Compound  Case  Functional  Quadrupole coupling constant of ⁶⁷Zn [MHz]  Integrated spin magnetization in the atom's Voronoi volume [electrons]
B4 zinc monoxide  complex of substitutional Mg on the Zn site and a Zn vacancy, charge 0, spin 1, about C1 symmetry, nucleus: Zn with 4 O at 1.94 to 2.00 Å, 3.97 Å from the atom with the most spin  r²SCAN on HSE06 geometries  13.1  0.013